Calculated properties

Crystal & Symmetry & System & Functional & Remark & Result \\
\hline
FeCoNi3 & P3m1 & - & GGA-PBEsol & - & density of states within about 0.4 eV of the Fermi level 1.216 states/eV per atom; spin polarisation near the Fermi level -50.36 %; largest spin moment on one atom 2.380 μB \\
Ba4Mg2RhCu & P-6m2 & Au substituting for Cu, 1 in 4 & mBEEF & - & density of states within about 0.4 eV of the Fermi level 0.838 states/eV per atom \\
Mg2Rh6C & Fm-3m, cubic & C-site B (BC), 1 of 4 replaced & r²SCAN & - & density of states within about 0.4 eV of the Fermi level 0.723 states/eV per atom \\
Mg2Sc2Ag3Zn & P-4m2, tetragonal & - & MN15-L & - & density of states within about 0.4 eV of the Fermi level 0.564 states/eV per atom \\
InGa2Sn & P4/nmm, tetragonal & neutral Sn-site vacancy (VSn), cell size N_atoms = 32 & rMS-RPBEl & doubtful & density of states within about 0.4 eV of the Fermi level 0.505 states/eV per atom \\
Mo2Ir3Rh3 & P-6m2, hexagonal & Ir-site Pt (PtIr), 1 of 9 replaced & rMS-RPBEl & - & density of states within about 0.4 eV of the Fermi level 0.745 states/eV per atom \\
Au6Ag & P4/mmm, tetragonal & Au-site Ni (NiAu) (12-fold site), 1 of 24 replaced & r2SCAN+SOC & - & density of states within about 0.4 eV of the Fermi level 0.365 states/eV per atom \\
Ca4In3 & R-3, rhombohedral & neutral Ca-site vacancy (VCa) (next to 2 Ca and 6 In), cell size N_atoms = 28 & r²SCAN & - & density of states within about 0.4 eV of the Fermi level 0.510 states/eV per atom \\
Pt4SSe7 & P3m1, trigonal & Pt-site Rh (RhPt) (site 4 of 4), 1 of 12 replaced & OFR2 & - & density of states within about 0.4 eV of the Fermi level 0.184 states/eV per atom \\
TiPt12Sn3 & P4/mmm & Zn substituting for Sn (site 1 of 2), 1 in 6 & GGA-PBEsol & - & density of states within about 0.4 eV of the Fermi level 0.424 states/eV per atom \\
Zr10In3Bi3 & P-62m, hexagonal & - & r2SCAN+SOC & - & density of states within about 0.4 eV of the Fermi level 0.639 states/eV per atom \\
Nb16CuPt & Cmmm, orthorhombic & - & GGA-PBEsol & - & density of states within about 0.4 eV of the Fermi level 0.957 states/eV per atom; shear modulus (Hill average) 57.59 GPa; Young's modulus (Hill average) 157.0 GPa; highest zone-centre vibration of the computed cell 238.4 cm⁻¹; energy of mixing from Nb8Pt and Nb8Cu in the Fmmm structure 0.832 meV/atom; Poisson's ratio (Hill average) 0.363 \\
Y4Ni4Ga & C2/m, monoclinic & - & r2SCAN+rVV10 & - & density of states within about 0.4 eV of the Fermi level 0.796 states/eV per atom \\
Hf5C4N & C2/m, monoclinic & neutral N antisite on the C site (NC) (site 2 of 2), cell size N_atoms = 30 & HISS & - & density of states within about 0.4 eV of the Fermi level 0.133 states/eV per atom \\
Pt5Se8Te2 & P3m1, trigonal & Se-site As (AsSe) (site 5 of 8), 1 of 24 replaced & HSE06+D3(BJ) & - & density of states within about 0.4 eV of the Fermi level 0.201 states/eV per atom \\
SrMgRh2Ge2 & P4mm, tetragonal & - & r²SCAN & - & density of states within about 0.4 eV of the Fermi level 0.378 states/eV per atom \\